[r2SCAN+rVV10] tetragonal (P42/nmc) HfO2 with Na on 6.25% of the cation sites and compensating vacancies on 4.69% of the O sites, stress-free, one quasi-random Hf30Na2O61 cell (remark: the tetragonal cell is distorted, and is tetragonal only on average): mean Bader charge of Na = 0.88 e, mean Bader charge of Hf = 2.73 e, mean Bader charge of O = -1.37 e